Li2Ta4O11 (space group R-3c) / HSE06 / energy of formation -2.84 eV per atom
NbWB3 (space group Cmcm) / r2SCAN / energy of formation -0.61 eV per atom
Mg3Mn2Co7 (space group R-3m) / r2SCAN / energy of formation 0.05 eV per atom
beta-gallium(III) selenide (space group Cc) / r²SCAN+rVV10 / energy of formation -0.69 eV per atom [experimental value: Ga2Se3 (cubic, F-43m): formation enthalpy = -408.8 kJ/mol (298 K)]
YCuSn2 (space group P4/nmm) / r2SCAN / energy of formation -0.48 eV per atom
Hg4TeSe2S (space group I-42m) / r2SCAN / energy of formation -0.22 eV per atom
TiAl4C4 (space group P-3m1) / r2SCAN / energy of formation -0.34 eV per atom
Y4InN3 (space group P63/mmc) / r2SCAN / energy of formation -1.60 eV per atom
Ho6RuO12 (space group R-3) / r2SCAN / energy of formation -3.32 eV per atom
LiNbO3-type zinc metagermanate / HSE06 / energy of formation -1.57 eV per atom
Y4Ni3Zn (space group Pmm2) / r2SCAN / energy of formation -0.36 eV per atom
La8RhIr4 (space group R-3m) / r2SCAN / energy of formation -0.70 eV per atom